Relaxed structures from a DFT study of Fe on Ga's site at the threading edge (a-type) dislocation in GaN (P63mc)

They can include metastable forms and reference structures, such as a clean host or a free molecule. Learned potentials proposed many of the starting structures, and made any amorphous part.

The defect in the dipole's cell (FeGa339N340, net moment 5 μB), relaxed in r2SCAN:
680
Lattice="27.1075 0 -0.0001 1.6682 27.6389 -0.0003 0 0 10.3674" pbc="T T T"
Ga 19.481 0.195 0.001
Ga 22.839 0.232 0
Ga 16.12 0.285 0.001
Ga 26.236 0.38 0
Ga 12.72 0.482 0
Ga 2.538 0.554 0
Ga 5.942 0.694 0
Ga 9.315 0.667 0
Ga 7.634 3.456 -0.001
Ga 10.704 17.374 -0.001
Ga 23.861 19.728 -0.001
Ga 18.454 19.751 0.002
Ga 26.87 19.94 0
Ga 15.443 19.964 0.002
Ga 2.871 20.087 -0.001
Ga 12.343 20.105 0.001
Ga 21.129 22.327 0.042
Ga 24.715 22.529 0.003
Ga 17.569 22.564 0.004
Ga 19.437 25.134 0.006
Ga 22.845 25.109 0.005
Ga 16.012 25.344 0.002
Ga 26.276 25.281 0.002
Ga 2.573 25.458 0
Ga 12.627 25.535 0
Ga 5.943 25.59 -0.001
Ga 9.282 25.618 -0.001
Ga 21.164 19.183 0.125
N 18.025 8.426 1.946
N 21.158 8.38 1.946
N 24.297 8.43 1.946
N 14.929 8.562 1.946
N 27.403 8.573 1.944
N 3.317 8.798 1.935
N 11.912 8.777 1.938
N 6.134 9.195 1.886
N 9.095 9.174 1.89
N 19.625 11.174 1.938
N 22.693 11.173 1.937
N 16.585 11.306 1.939
N 25.739 11.305 1.938
N 1.625 11.536 1.937
N 13.597 11.529 1.939
N 4.56 11.83 1.921
N 10.666 11.817 1.923
N 7.617 11.942 1.917
N 21.158 13.918 1.926
N 18.143 14.032 1.931
N 24.177 14.021 1.929
N 15.175 14.288 1.938
N 27.148 14.282 1.936
N 3.02 14.525 1.933
N 12.201 14.522 1.935
N 6.071 14.66 1.932
N 9.157 14.659 1.932
N 19.674 16.715 1.914
N 22.644 16.697 1.911
N 16.752 17.039 1.937
N 25.567 17.021 1.934
N 1.455 17.245 1.939
N 13.76 17.256 1.94
N 4.513 17.386 1.939
N 7.612 17.433 1.939
N 10.71 17.39 1.94
N 21.166 19.48 1.917
N 18.42 19.778 1.932
N 23.898 19.755 1.928
N 15.424 19.977 1.942
N 26.89 19.951 1.938
N 2.88 20.088 1.944
N 12.335 20.108 1.945
N 6.03 20.166 1.945
N 19.482 0.171 1.967
N 22.836 0.204 1.966
N 16.125 0.258 1.968
N 26.234 0.344 1.963
N 12.724 0.45 1.968
N 2.536 0.519 1.965
N 9.316 0.644 1.971
N 5.941 0.67 1.97
N 17.84 2.918 1.962
N 21.153 2.89 1.961
N 24.483 2.948 1.961
N 14.499 3.034 1.964
N 0.75 3.084 1.962
N 11.097 3.234 1.969
N 4.169 3.272 1.967
N 7.635 3.445 1.982
N 19.528 5.625 1.956
N 22.787 5.632 1.955
N 16.264 5.697 1.958
N 26.068 5.716 1.957
N 12.962 5.848 1.963
N 2.287 5.877 1.961
N 5.703 6.15 1.972
N 9.559 6.121 1.974
N 9.193 20.175 1.957
N 21.133 22.316 2.001
N 17.566 22.54 1.968
N 24.721 22.503 1.966
N 14.189 22.747 1.959
N 28.116 22.698 1.957
N 4.328 22.833 1.955
N 7.613 22.894 1.955
N 10.891 22.866 1.956
N 19.441 25.111 1.976
N 22.844 25.085 1.976
N 26.276 25.248 1.965
N 16.015 25.314 1.967
N 2.572 25.425 1.961
N 12.627 25.509 1.965
N 5.942 25.564 1.962
N 9.281 25.597 1.963
Ga 19.491 2.022 2.592
Ga 16.149 2.108 2.592
Ga 22.827 2.051 2.591
Ga 26.198 2.182 2.592
Ga 12.761 2.296 2.594
Ga 2.495 2.358 2.594
Ga 5.926 2.53 2.597
Ga 9.335 2.506 2.598
Ga 21.158 4.731 2.59
Ga 17.879 4.761 2.591
Ga 24.446 4.788 2.59
Ga 0.661 4.919 2.59
Ga 14.578 4.875 2.591
Ga 4.056 5.11 2.595
Ga 11.204 5.075 2.596
Ga 7.644 5.312 2.634
Ga 16.43 7.536 2.592
Ga 19.577 7.464 2.591
Ga 22.743 7.47 2.591
Ga 25.899 7.553 2.591
Ga 1.901 7.699 2.592
Ga 13.331 7.676 2.593
Ga 4.911 7.911 2.591
Ga 10.319 7.888 2.593
Ga 21.159 10.213 2.59
Ga 18.068 10.261 2.591
Ga 24.254 10.264 2.591
Ga 15.02 10.403 2.591
Ga 27.309 10.412 2.59
Ga 3.196 10.638 2.586
Ga 12.03 10.622 2.587
Ga 6.113 10.984 2.585
Ga 9.113 10.969 2.586
Ga 19.622 12.995 2.588
Ga 22.694 12.994 2.587
Ga 16.588 13.139 2.588
Ga 25.735 13.135 2.587
Ga 1.607 13.38 2.586
Ga 13.614 13.375 2.587
Ga 4.579 13.641 2.588
Ga 10.645 13.632 2.589
Ga 7.614 13.742 2.588
Ga 21.155 15.721 2.581
Ga 24.192 15.837 2.582
Ga 18.126 15.851 2.583
Ga 15.186 16.133 2.587
Ga 27.136 16.125 2.585
Ga 3.022 16.352 2.588
Ga 12.198 16.351 2.589
Ga 6.073 16.479 2.589
Ga 9.151 16.479 2.589
Ga 19.711 18.522 2.568
Ga 22.608 18.5 2.566
Ga 16.852 18.885 2.589
Ga 25.463 18.862 2.586
Ga 1.372 19.079 2.588
Ga 13.84 19.092 2.59
Ga 4.474 19.214 2.588
Ga 10.749 19.219 2.59
Ga 7.611 19.261 2.589
Ga 19.217 21.495 2.578
Ga 23.066 21.46 2.577
Ga 15.804 21.783 2.581
Ga 26.491 21.75 2.579
Ga 2.707 21.911 2.584
Ga 12.504 21.935 2.585
Ga 5.985 21.997 2.585
Ga 9.243 22.01 2.587
Ga 21.138 24.183 2.591
Ga 24.603 24.333 2.588
Ga 17.678 24.374 2.589
Ga 28.022 24.525 2.588
Ga 14.275 24.581 2.589
Ga 4.287 24.666 2.589
Ga 7.617 24.731 2.589
Ga 10.933 24.704 2.589
Ga 22.83 26.946 2.591
Ga 19.458 26.973 2.592
Ga 26.233 27.086 2.591
Ga 16.054 27.159 2.592
Ga 2.535 27.26 2.592
Ga 5.932 27.408 2.592
Ga 9.291 27.445 2.592
Ga 12.653 27.355 2.592
Ga 7.608 8.457 2.717
N 21.158 4.747 4.548
N 17.882 4.775 4.549
N 24.444 4.806 4.547
N 0.655 4.941 4.549
N 16.438 7.531 4.537
N 19.579 7.465 4.539
N 22.741 7.472 4.538
N 25.891 7.551 4.536
N 1.881 7.689 4.53
N 13.349 7.663 4.533
N 4.874 7.885 4.52
N 10.353 7.861 4.523
N 7.606 8.16 4.509
N 18.063 10.248 4.532
N 21.159 10.205 4.532
N 24.258 10.253 4.531
N 15.012 10.383 4.532
N 27.316 10.394 4.53
N 3.204 10.618 4.526
N 12.02 10.6 4.528
N 6.127 10.942 4.503
N 9.098 10.924 4.505
N 19.614 12.979 4.524
N 22.701 12.978 4.524
N 16.571 13.116 4.527
N 25.752 13.114 4.525
N 1.623 13.357 4.528
N 13.597 13.351 4.53
N 4.594 13.618 4.521
N 10.629 13.607 4.522
N 7.614 13.721 4.517
N 21.154 15.696 4.509
N 18.106 15.822 4.515
N 24.212 15.809 4.513
N 15.175 16.11 4.53
N 27.147 16.103 4.528
N 3.032 16.335 4.53
N 12.187 16.332 4.531
N 6.078 16.466 4.528
N 9.146 16.464 4.528
N 22.638 18.444 4.478
N 19.677 18.464 4.482
N 25.454 18.841 4.527
N 16.86 18.862 4.53
N 1.368 19.066 4.536
N 13.843 19.077 4.537
N 4.474 19.209 4.536
N 10.749 19.212 4.539
N 7.612 19.258 4.538
N 2.703 21.923 4.548
N 12.509 21.943 4.548
N 5.984 22.008 4.545
N 9.245 22.018 4.548
N 19.491 2.043 4.556
N 16.147 2.132 4.557
N 22.829 2.076 4.554
N 26.199 2.214 4.553
N 12.758 2.326 4.56
N 2.496 2.392 4.558
N 9.332 2.529 4.568
N 5.928 2.555 4.568
N 14.584 4.893 4.551
N 4.05 5.136 4.558
N 11.207 5.099 4.56
N 7.64 5.323 4.593
N 19.214 21.518 4.566
N 23.068 21.489 4.564
N 15.81 21.791 4.554
N 26.485 21.763 4.552
N 21.137 24.194 4.573
N 17.676 24.406 4.56
N 24.603 24.367 4.559
N 14.274 24.606 4.556
N 28.021 24.555 4.553
N 4.288 24.692 4.552
N 10.933 24.723 4.553
N 7.618 24.751 4.552
N 19.456 26.995 4.563
N 22.83 26.969 4.562
N 26.235 27.121 4.556
N 16.05 27.19 4.559
N 2.537 27.295 4.555
N 5.935 27.436 4.558
N 12.648 27.383 4.56
N 9.29 27.469 4.559
Ga 19.481 0.195 5.184
Ga 22.839 0.232 5.184
Ga 16.12 0.285 5.184
Ga 26.236 0.38 5.184
Ga 12.719 0.481 5.184
Ga 2.539 0.553 5.184
Ga 5.942 0.694 5.184
Ga 9.315 0.667 5.184
Ga 17.84 2.938 5.182
Ga 21.155 2.91 5.182
Ga 24.485 2.973 5.181
Ga 0.75 3.115 5.181
Ga 14.498 3.059 5.181
Ga 4.169 3.306 5.181
Ga 11.095 3.265 5.181
Ga 7.634 3.456 5.183
Ga 19.53 5.634 5.18
Ga 22.787 5.642 5.179
Ga 16.269 5.705 5.178
Ga 26.064 5.728 5.176
Ga 2.28 5.889 5.172
Ga 12.969 5.857 5.173
Ga 9.557 6.144 5.17
Ga 5.705 6.179 5.169
Ga 18.026 8.418 5.181
Ga 21.159 8.377 5.181
Ga 24.296 8.424 5.18
Ga 14.933 8.547 5.182
Ga 27.399 8.56 5.18
Ga 3.309 8.777 5.178
Ga 11.92 8.754 5.18
Ga 6.163 9.139 5.157
Ga 9.062 9.117 5.16
Ga 19.621 11.16 5.182
Ga 22.697 11.159 5.181
Ga 16.575 11.287 5.181
Ga 25.75 11.287 5.18
Ga 1.635 11.515 5.177
Ga 13.586 11.505 5.179
Ga 4.58 11.802 5.174
Ga 10.646 11.788 5.175
Ga 7.616 11.918 5.173
Ga 21.158 13.897 5.18
Ga 18.127 14.007 5.181
Ga 24.193 13.998 5.18
Ga 15.159 14.264 5.179
Ga 27.165 14.259 5.177
Ga 3.037 14.504 5.179
Ga 12.184 14.5 5.18
Ga 6.077 14.645 5.179
Ga 9.15 14.643 5.179
Ga 19.659 16.67 5.178
Ga 22.659 16.655 5.177
Ga 16.742 17.017 5.179
Ga 25.576 17.001 5.178
Ga 1.462 17.227 5.182
Ga 13.752 17.236 5.183
Ga 4.518 17.375 5.182
Ga 7.613 17.425 5.181
Ga 10.704 17.377 5.182
Ga 23.861 19.728 5.183
Ga 18.453 19.751 5.185
Ga 26.871 19.94 5.183
Ga 15.442 19.964 5.185
Ga 2.873 20.087 5.183
Ga 12.343 20.104 5.183
Ga 6.028 20.169 5.181
Ga 9.195 20.176 5.178
Ga 21.129 22.328 5.226
Ga 24.716 22.529 5.186
Ga 17.569 22.564 5.188
Ga 28.11 22.721 5.182
Ga 14.194 22.765 5.182
Ga 4.326 22.852 5.181
Ga 7.613 22.909 5.18
Ga 10.895 22.881 5.181
Ga 19.437 25.134 5.189
Ga 22.845 25.109 5.189
Ga 16.012 25.344 5.186
Ga 26.277 25.281 5.186
Ga 2.573 25.458 5.184
Ga 12.625 25.533 5.184
Ga 5.944 25.589 5.183
Ga 9.282 25.618 5.183
Ga 21.164 19.183 5.309
N 22.836 0.204 7.15
N 26.234 0.345 7.147
N 2.536 0.519 7.148
N 17.84 2.918 7.146
N 21.154 2.89 7.145
N 24.483 2.948 7.144
N 14.499 3.034 7.148
N 0.75 3.084 7.145
N 19.528 5.625 7.139
N 22.787 5.632 7.139
N 16.264 5.697 7.142
N 26.068 5.716 7.14
N 12.962 5.848 7.146
N 2.287 5.877 7.144
N 18.025 8.426 7.13
N 21.158 8.38 7.13
N 24.297 8.43 7.129
N 14.929 8.562 7.129
N 27.403 8.573 7.128
N 3.317 8.798 7.119
N 11.912 8.777 7.122
N 6.134 9.195 7.07
N 9.095 9.175 7.073
N 19.625 11.174 7.121
N 22.693 11.173 7.121
N 16.585 11.306 7.123
N 25.739 11.305 7.122
N 1.625 11.537 7.12
N 13.597 11.529 7.122
N 4.56 11.83 7.105
N 10.666 11.817 7.107
N 7.617 11.942 7.101
N 21.158 13.918 7.11
N 18.143 14.032 7.114
N 24.177 14.021 7.113
N 15.175 14.288 7.122
N 27.148 14.282 7.12
N 3.02 14.525 7.117
N 12.201 14.523 7.118
N 6.071 14.66 7.115
N 9.157 14.659 7.116
N 19.674 16.714 7.098
N 22.644 16.697 7.095
N 16.752 17.039 7.12
N 25.567 17.02 7.118
N 1.455 17.245 7.122
N 13.759 17.256 7.124
N 4.514 17.386 7.123
N 7.613 17.433 7.122
N 10.709 17.389 7.122
N 21.166 19.479 7.101
N 18.419 19.778 7.115
N 23.898 19.755 7.112
N 15.423 19.977 7.125
N 26.891 19.951 7.122
N 2.881 20.088 7.127
N 12.335 20.109 7.128
N 6.029 20.168 7.128
N 9.193 20.176 7.127
N 14.189 22.747 7.143
N 28.116 22.698 7.14
N 4.327 22.834 7.139
N 7.611 22.894 7.138
N 10.893 22.866 7.139
N 26.276 25.248 7.149
N 2.572 25.426 7.145
N 12.626 25.509 7.148
N 5.942 25.564 7.146
N 9.281 25.596 7.147
N 19.482 0.171 7.151
N 16.125 0.258 7.152
N 12.723 0.45 7.151
N 9.316 0.644 7.155
N 5.941 0.67 7.154
N 11.097 3.234 7.152
N 4.169 3.272 7.151
N 7.635 3.445 7.165
N 5.703 6.15 7.156
N 9.559 6.121 7.158
N 21.133 22.316 7.185
N 17.566 22.54 7.152
N 24.721 22.503 7.15
N 19.441 25.111 7.16
N 22.844 25.085 7.159
N 16.015 25.314 7.151
Ga 22.608 18.5 7.749
Ga 19.491 2.022 7.775
Ga 16.149 2.108 7.776
Ga 22.827 2.051 7.775
Ga 26.198 2.182 7.776
Ga 12.761 2.296 7.778
Ga 2.495 2.358 7.778
Ga 5.926 2.53 7.781
Ga 9.335 2.506 7.782
Ga 21.158 4.731 7.774
Ga 17.879 4.761 7.774
Ga 24.446 4.788 7.774
Ga 0.661 4.919 7.774
Ga 14.578 4.875 7.775
Ga 4.056 5.11 7.778
Ga 11.204 5.075 7.78
Ga 7.644 5.312 7.818
Ga 16.43 7.536 7.776
Ga 19.577 7.464 7.775
Ga 22.743 7.47 7.775
Ga 25.899 7.553 7.775
Ga 1.901 7.699 7.775
Ga 13.331 7.676 7.777
Ga 4.911 7.911 7.775
Ga 10.319 7.888 7.777
Ga 21.159 10.213 7.774
Ga 18.068 10.261 7.775
Ga 24.254 10.264 7.774
Ga 15.02 10.403 7.775
Ga 27.309 10.412 7.774
Ga 3.196 10.638 7.769
Ga 12.03 10.622 7.771
Ga 6.113 10.984 7.769
Ga 9.113 10.969 7.77
Ga 19.622 12.995 7.771
Ga 22.694 12.994 7.771
Ga 16.588 13.139 7.772
Ga 25.735 13.135 7.771
Ga 1.607 13.38 7.769
Ga 13.613 13.375 7.77
Ga 4.579 13.641 7.772
Ga 10.645 13.632 7.772
Ga 7.614 13.742 7.771
Ga 21.155 15.721 7.765
Ga 24.192 15.837 7.766
Ga 18.126 15.851 7.767
Ga 15.186 16.134 7.771
Ga 27.136 16.125 7.769
Ga 3.022 16.353 7.772
Ga 12.197 16.352 7.774
Ga 6.074 16.48 7.773
Ga 9.151 16.478 7.773
Ga 19.71 18.522 7.751
Ga 16.852 18.885 7.772
Ga 25.463 18.862 7.77
Ga 1.372 19.08 7.772
Ga 13.839 19.093 7.774
Ga 4.475 19.215 7.772
Ga 10.747 19.22 7.768
Ga 7.612 19.262 7.767
Ga 19.216 21.495 7.762
Ga 23.066 21.46 7.761
Ga 15.804 21.782 7.765
Ga 26.491 21.75 7.763
Ga 2.707 21.911 7.768
Ga 12.504 21.935 7.769
Ga 5.985 21.998 7.769
Ga 9.243 22.01 7.765
Ga 21.138 24.183 7.774
Ga 24.603 24.333 7.772
Ga 17.678 24.374 7.773
Ga 28.022 24.525 7.772
Ga 14.275 24.581 7.773
Ga 4.286 24.667 7.772
Ga 7.617 24.73 7.774
Ga 10.933 24.703 7.774
Ga 22.83 26.946 7.775
Ga 19.458 26.973 7.775
Ga 26.233 27.086 7.775
Ga 16.054 27.159 7.776
Ga 2.535 27.26 7.775
Ga 5.932 27.408 7.775
Ga 9.291 27.445 7.776
Ga 12.653 27.355 7.776
Ga 7.608 8.457 7.9
N 19.491 2.043 9.74
N 16.147 2.132 9.74
N 22.829 2.076 9.738
N 26.199 2.214 9.737
N 12.759 2.327 9.743
N 2.495 2.392 9.741
N 21.158 4.747 9.732
N 17.882 4.775 9.733
N 24.444 4.806 9.731
N 0.655 4.942 9.733
N 14.584 4.893 9.735
N 4.05 5.136 9.742
N 11.207 5.099 9.744
N 16.438 7.531 9.721
N 19.579 7.465 9.722
N 22.741 7.473 9.722
N 25.891 7.551 9.719
N 1.881 7.689 9.714
N 13.35 7.663 9.717
N 4.874 7.884 9.704
N 10.353 7.861 9.707
N 7.606 8.16 9.693
N 18.063 10.248 9.716
N 21.159 10.205 9.716
N 24.258 10.254 9.715
N 15.013 10.383 9.716
N 27.316 10.394 9.714
N 3.204 10.618 9.71
N 12.02 10.6 9.712
N 6.127 10.941 9.687
N 9.098 10.924 9.689
N 19.614 12.979 9.708
N 22.701 12.978 9.707
N 16.571 13.116 9.711
N 25.752 13.114 9.709
N 1.623 13.357 9.712
N 13.598 13.35 9.714
N 4.593 13.617 9.704
N 10.629 13.606 9.706
N 7.614 13.72 9.701
N 21.154 15.696 9.693
N 18.106 15.822 9.699
N 24.212 15.809 9.697
N 15.175 16.11 9.714
N 27.147 16.103 9.712
N 3.032 16.335 9.713
N 12.188 16.329 9.715
N 6.077 16.462 9.712
N 9.146 16.463 9.712
N 22.638 18.444 9.662
N 19.678 18.464 9.665
N 25.454 18.841 9.71
N 16.861 18.862 9.714
N 1.367 19.066 9.719
N 13.845 19.078 9.722
N 4.472 19.209 9.721
N 7.6 19.248 9.713
N 10.76 19.202 9.714
N 19.214 21.519 9.749
N 23.068 21.489 9.748
N 15.811 21.792 9.738
N 26.485 21.763 9.736
N 2.703 21.924 9.732
N 12.509 21.944 9.733
N 5.984 22.008 9.73
N 9.247 22.039 9.722
N 17.676 24.406 9.744
N 24.603 24.367 9.742
N 14.275 24.607 9.739
N 28.021 24.556 9.737
N 4.287 24.692 9.736
N 10.936 24.728 9.737
N 7.616 24.754 9.736
N 19.456 26.995 9.746
N 22.831 26.969 9.745
N 26.235 27.121 9.74
N 16.05 27.19 9.743
N 2.537 27.295 9.739
N 5.935 27.437 9.741
N 12.649 27.384 9.743
N 9.29 27.47 9.743
N 9.332 2.529 9.752
N 5.928 2.555 9.751
N 7.64 5.323 9.777
N 21.137 24.194 9.757
Ga 6.163 9.139 10.341
Ga 9.062 9.116 10.343
Ga 17.84 2.938 10.366
Ga 21.155 2.91 10.365
Ga 24.485 2.973 10.364
Ga 0.75 3.115 10.364
Ga 14.498 3.059 10.365
Ga 4.169 3.306 10.364
Ga 11.095 3.265 10.365
Ga 19.53 5.634 10.363
Ga 22.787 5.642 10.363
Ga 16.269 5.705 10.362
Ga 26.064 5.728 10.36
Ga 2.28 5.889 10.355
Ga 12.969 5.857 10.357
Ga 9.556 6.144 10.354
Ga 5.705 6.179 10.353
Ga 18.026 8.418 10.365
Ga 21.159 8.377 10.365
Ga 24.296 8.424 10.364
Ga 14.933 8.547 10.366
Ga 27.399 8.56 10.364
Ga 3.309 8.777 10.362
Ga 11.92 8.754 10.364
Ga 19.621 11.16 10.365
Ga 22.697 11.159 10.365
Ga 16.575 11.287 10.365
Ga 25.75 11.287 10.364
Ga 1.635 11.515 10.361
Ga 13.586 11.505 10.362
Ga 4.579 11.802 10.357
Ga 10.646 11.787 10.358
Ga 7.616 11.917 10.356
Ga 21.158 13.897 10.364
Ga 18.127 14.007 10.364
Ga 24.192 13.998 10.364
Ga 15.159 14.264 10.362
Ga 27.165 14.259 10.361
Ga 3.037 14.504 10.363
Ga 12.184 14.498 10.364
Ga 6.077 14.643 10.363
Ga 9.15 14.642 10.362
Ga 19.659 16.67 10.362
Ga 22.659 16.655 10.361
Ga 16.742 17.017 10.363
Ga 25.576 17.001 10.361
Ga 1.462 17.227 10.365
Ga 13.751 17.236 10.366
Ga 4.518 17.375 10.365
Ga 7.612 17.423 10.365
Ga 6.027 20.17 10.366
Fe 9.195 20.181 10.364
Ga 28.11 22.721 10.365
Ga 14.195 22.765 10.366
Ga 4.325 22.852 10.365
Ga 7.612 22.911 10.365
Ga 10.896 22.884 10.365
